Calculated properties

Pt$_{5}$Ga$_{3}$ (Cmmm, #65), Zn$_{Ga}$ center (next to 2 Ga and 10 Pt), 1 in every 12 substituted | r2SCAN meta-GGA | density of states within about 0.4 eV of the Fermi level: 0.268 states/eV per atom
PbCdSnTe2Se (Cm) | DFT (PBEsol) | volume: 29.0 Å³ per atom
Pb3Sn2SSe4 (R3m), (11-20) surface, 4.2 Å film | HSE06 hybrid DFT | calculated band gap: 1.87 eV
(001) bcc iron surface (Im$\bar{3}$m, #229), 10.1 Å slab | DFT (PBE) | calculated band gap: 0.00 eV [expt.: bulk Fe (Im-3m): band gap 0 eV (a metal, no gap)]
HfZr5N6 (P-6m2), neutral N vacancy (site 2 of 3), 36-atom cell, from the pure elements | PET-OMat-S (machine-learned potential) | formation energy: 3.35 eV
(001) potassium surface (Im$\bar{3}$m, #229), 7.8 Å slab | WC (remark: doubtful: it includes the strain energy of another functional's geometry) | surface energy: 0.12 J/m² [expt.: K (bcc, Im-3m): mean surface energy 0.149 J/m²]
RhCo4 (Immm), (010) surface, 5.2 Å film | DFT (PBEsol) | surface energy: 2.88 J/m²
(11$\bar{2}$0) PtCuAl$_{3}$ surface (P3m1, #156), 6.4 Å slab | DFT-LDA | work function: 4.59 eV
Rb$_{2}$NiTe$_{2}$ (Immm, #71) | HSE06 hybrid DFT | calculated band gap: 1.35 eV
LaMg$_{4}$Si$_{3}$ (P4/mmm, #123), Ge$_{Si}$ center (8-fold site), 1 in every 12 substituted | DFT (PBEsol) | lattice constant a: 4.415 Å | lattice constant c: 8.637 Å | mean distance from the doped site to its 8 nearest neighbours: 2.727 Å | change in volume per atom: 0.208 %
Hf$_{3}$SeS$_{5}$ (P31m, #157) | PET-OMat-S+D3(BJ) (machine-learned potential) | volume: 22.1 Å³ per atom
cadmium chloride (R$\bar{3}$m, #166), two-dimensional structure, 4 layers thick | WC | electron affinity: 4.46 eV